First-principles data

Task: estimate the r2SCAN ΔSCF on r2SCAN+rVV10 geometries result for a C atom (in a molecule with no bond to the surface; bonded to H and 2 C) of intact adsorbed acetylacetone (enol) on (101)-oriented α-cristobalite SiO₂ with a single-silanol surface concentration of 4.9 × 10¹⁴ cm⁻² (at a coverage of 0.61/nm²) (remark: not checked against measurements).
Answer: C 1s core-level shift with respect to the C bound to H and 2 C atoms in gaseous Hacac 0.18 eV, initial-state part of the C 1s shift (relative to C bonded to H and 2 C in gaseous Hacac) 0.85 eV and final-state (screening) part of the C 1s shift (relative to C bonded to H and 2 C in gaseous Hacac) -0.67 eV

Task: estimate the PBEsol on r2SCAN geometries result for the stacking fault on (110) in tetragonal WSi₂ (space group I4/mmm) (displacement vector 1/4[11̄1]) (remark: the same calculation in r2SCAN missed its lab check).
Answer: fault energy per unit area 472 mJ/m²